Calculated properties

AlC2Ta2Zr (P6_3/mmc, hexagonal) by r²SCAN -> mean energy of the filled carbon 2p states measured from the Fermi level -4.21 eV